Simulation summary

AgInTe2 (space group Pna21) was studied in HSE, where its mass per unit volume equals 5.798 g/cm^3, its average nearest-neighbor distance ⟨dNN⟩ equals 2.802 Å, its cell length a equals 7.898 Å, its b-axis lattice constant equals 9.203 Å, its c equals 7.531 Å and its average bond length from Te to its 4 closest atoms equals 2.812 Å. In experiments on AgInTe2 (chalcopyrite, I-42d), the density is 6.12 g/cm³ (X-ray). triclinic HfZr3Ti2S4Se8 (space group P1, triclinic) was studied in r2SCAN+D3(BJ), where its mass per unit volume equals 5.157 g/cm^3, its average nearest-neighbor distance ⟨dNN⟩ equals 2.554 Å, its cell length a equals 7.056 Å, its b-axis lattice constant equals 7.057 Å, its c equals 9.702 Å and its average bond length from Hf to its 6 closest atoms equals 2.595 Å. Within r²SCAN, monoclinic Rh2Pt4In7Sn (space group Pm, monoclinic) is found to have a mass per unit volume of 10.87 g/cm^3, an average nearest-neighbor distance ⟨dNN⟩ of 2.696 Å, a cell length a of 7.211 Å, a b-axis lattice constant of 4.185 Å, a c of 9.957 Å and a conventional-cell β of 104.0 °. Within r²SCAN, orthorhombic ordered HgS0.75Te0.25 (space group Pmn21, orthorhombic) is found to have a mass per unit volume of 7.520 g/cm^3, an average nearest-neighbor distance ⟨dNN⟩ of 2.604 Å, a cell length a of 8.600 Å, a b-axis lattice constant of 7.463 Å, a c of 7.061 Å and an average bond length from Te to its 4 closest atoms of 2.818 Å. trigonal BaLa2Cu (space group P-3m1, trigonal) was studied in GGA-PBEsol, where its mass per unit volume equals 5.540 g/cm^3, its average nearest-neighbor distance ⟨dNN⟩ equals 3.175 Å and its average bond length from Cu to its 6 closest atoms equals 2.894 Å. Within r²SCAN, cubic CdSn3Te4 (space group Pm-3m, cubic) is found to have a mass per unit volume of 6.540 g/cm^3, an average nearest-neighbor distance ⟨dNN⟩ of 3.144 Å, a cell length a of 6.288 Å, an average bond length from Sn to its 6 closest atoms of 3.144 Å and an average bond length from Cd to its 6 closest atoms of 3.144 Å. Within r²SCAN, monoclinic Al4Ga2PN5 (space group C2, monoclinic) is found to have a mass per unit volume of 4.810 g/cm^3, an average nearest-neighbor distance ⟨dNN⟩ of 2.014 Å, a cell length a of 5.270 Å, a b-axis lattice constant of 9.247 Å, a c of 5.249 Å and a conventional-cell β of 109.9 °. Within r²SCAN, orthorhombic Nb3VAu2 (space group Amm2, orthorhombic) is found to have a mass per unit volume of 11.87 g/cm^3, an average nearest-neighbor distance ⟨dNN⟩ of 2.762 Å, a cell length a of 3.546 Å, a b-axis lattice constant of 4.234 Å, a c of 13.49 Å and an average bond length from Nb to its 12 closest atoms of 2.904 Å. Within r²SCAN, orthorhombic CSnPb2 (space group Pmn21, orthorhombic) is found to have a mass per unit volume of 8.088 g/cm^3, an average nearest-neighbor distance ⟨dNN⟩ of 2.234 Å, a cell length a of 3.679 Å, a b-axis lattice constant of 7.213 Å, a c of 8.436 Å and a nearest-neighbor distance averaged over Pb atoms of 2.317 Å. Within r²SCAN, tetragonal IrNiCuAl2Ga (space group I4mm, tetragonal) is found to have a mass per unit volume of 9.475 g/cm^3, an average nearest-neighbor distance ⟨dNN⟩ of 2.526 Å, a cell length a of 4.189 Å, a c of 17.50 Å, an average bond length from Al to its 8 closest atoms of 2.545 Å and an average bond length from Ga to its 8 closest atoms of 2.570 Å. Within r²SCAN, rhombohedral ordered Hf0.25Ti0.75S2 (space group R-3m, rhombohedral) is found to have a mass per unit volume of 3.902 g/cm^3, an average nearest-neighbor distance ⟨dNN⟩ of 2.443 Å, a cell length a of 6.964 Å, a c of 17.59 Å, an average bond length from Ti to its 6 closest atoms of 2.437 Å and an average bond length from Hf to its 6 closest atoms of 2.521 Å. Within r²SCAN, Mg4Zn3NiO8 (space group P3m1) is found to have a mass per unit volume of 4.235 g/cm^3, an average nearest-neighbor distance ⟨dNN⟩ of 1.968 Å, a cell length a of 6.546 Å, a c of 5.072 Å, an average bond length from Zn to its 4 closest atoms of 1.977 Å and an average bond length from Ni to its 4 closest atoms of 1.975 Å. Within r²SCAN, monoclinic NiRu2Cu2Al5 (space group Cm, monoclinic) is found to have a mass per unit volume of 6.186 g/cm^3, an average nearest-neighbor distance ⟨dNN⟩ of 2.460 Å, a cell length a of 11.82 Å, a b-axis lattice constant of 4.007 Å, a c of 6.987 Å and a conventional-cell β of 122.0 °. orthorhombic Mn2IrO4 (space group Cmmm, orthorhombic) was studied in r²SCAN, where its mass per unit volume equals 7.697 g/cm^3, its average nearest-neighbor distance ⟨dNN⟩ equals 2.064 Å, its cell length a equals 6.098 Å, its b-axis lattice constant equals 8.276 Å, its c equals 3.130 Å and its average bond length from Mn to its 6 closest atoms equals 2.149 Å. Within HSE, BeHg4Te5 (space group I-4) is found to have a mass per unit volume of 7.479 g/cm^3, an average nearest-neighbor distance ⟨dNN⟩ of 2.644 Å, a cell length a of 10.05 Å, a c of 6.376 Å and an average bond length from Hg to its 4 closest atoms of 2.839 Å. Within r²SCAN, monoclinic ordered Hf3.5Zr0.5FeNiAs2 (space group Cm, monoclinic) is found to have a mass per unit volume of 11.27 g/cm^3, an average nearest-neighbor distance ⟨dNN⟩ of 2.518 Å, a cell length a of 10.57 Å, a b-axis lattice constant of 7.337 Å, a c of 7.665 Å and a conventional-cell β of 112.0 °.